Computed values

| Compound | Space group | System | Functional | Remark | Result |
|---|---|---|---|---|---|
| bixbyite In2O3 | Ia-3 | interstitial Ga, in the lowest form on its migration path | DFT (PBEsol) | a rival form or path lies close; not checked against measurements | lowest principal value of the elastic dipole tensor for q = +3, E_F = E_VBM (positive = expansive) 19.6 eV; intermediate principal component of the defect elastic dipole in charge state +3, Fermi energy at the valence-band maximum, positive for a defect that expands the host 22.3 eV; maximum eigenvalue of the elastic dipole tensor P_ij for q = +3 and E_F = E_VBM (positive = expansive) 25.5 eV |
| wurtzite beryllia | P63mc | vacancy–vacancy defect pair (V_O–V_O), lowest-energy structure taken separately for each charge | DD-r2SCAN | not checked against measurements | P_min (q = 0), lowest principal value of the elastic dipole tensor P_ij (P > 0 for expansion) -5.6 eV; intermediate eigenvalue of the elastic dipole tensor in charge state 0 (positive for lattice expansion) -4.8 eV; highest principal component of the elastic dipole tensor, P_max (charge state 0, positive for expansion of the host) -4.8 eV |
| beta-Ga2O3 | C2/m | interstitial N, in the lowest form on its migration path | DFT (PBEsol) | a rival form or path lies close; not checked against measurements | lowest principal value of the elastic dipole tensor for q = +3, E_F = E_VBM (positive = expansive) 4.9 eV; intermediate principal component of the defect elastic dipole in charge state +3, Fermi energy at the valence-band maximum, positive for a defect that expands the host 8.5 eV; maximum eigenvalue of the elastic dipole tensor P_ij for q = +3 and E_F = E_VBM (positive = expansive) 20.0 eV |
| 4H-silicon carbide | P63mc | boron–boron defect pair (B_C–B_C), lowest-energy structure taken separately for each charge | DD-r2SCAN | not checked against measurements | lowest principal value of the elastic dipole tensor for q = -1, E_F = E_VBM (positive = expansive) 4.2 eV; intermediate principal component of the defect elastic dipole in charge state -1, Fermi energy at the valence-band maximum, positive for a defect that expands the host 17.5 eV; maximum eigenvalue of the elastic dipole tensor P_ij for q = -1 and E_F = E_VBM (positive = expansive) 21.3 eV |